a free-standing (110) film of 8 cation layers cut from monoclinic (P21/c) Hf0.5Zr0.5O2, Hf and Zr in alternate planes, with 2 H2O taken up on each face per 38 Å² cell
functional: PBEsol on r2SCAN+rVV10 geometries
remark: not checked against measurements
E_rel w.r.t. monoclinic P21/c bulk and H2O(g) at 0 K: 35.6 meV per cation
energy of the parent bulk crystal relative to the bulk monoclinic (P21/c) phase: 0.1 meV per cation

a free-standing (111) film of 5 cation layers cut from monoclinic (P21/c) ZrO2, with 4 H2O taken up on each face per 49 Å² cell
functional: PBEsol on r2SCAN+rVV10 geometries
remark: not checked against measurements
E_rel w.r.t. monoclinic P21/c bulk and H2O(g) at 0 K: -70.7 meV per cation

5-cation-layer unsupported (110) slab of polar Pmn2_1 HfO2, 4 adsorbed H2O per face per 47 Å² surface unit cell, indices based on a 3.4 × 5.1 × 3.8 Å unit cell
functional: r2SCAN on r2SCAN+rVV10 geometries
remark: not checked against measurements
E_rel w.r.t. monoclinic P21/c bulk and H2O(g) at 0 K: 12.6 meV per cation
energy of the parent bulk crystal relative to the bulk monoclinic (P21/c) phase: 125.0 meV per cation